First-principles data

According to r²SCAN on r²SCAN+rVV10 geometries, a surface Mo atom (bonded to 10 Mo, and to 2 C and Ni of the adsorbate; 0.2 Å above the adsorbate-free surface's top heavy atom; one of 3 alike) beside intact adsorbed NiCp2 on bare Mo(110) (coverage 0.89 per nm²) (remark: partly dissociated, with a bond stretched by over 18%; at best metastable, as a reacted form is lower) has a Q_Bader of Mo (ground state) of 0.32 e, a net Bader charge of the core-ionized molybdenum atom, core-hole charge included of -0.13 e and a spread of the Mo 3d5/2 initial-state shifts across like atoms (highest minus lowest) of 0.09 eV.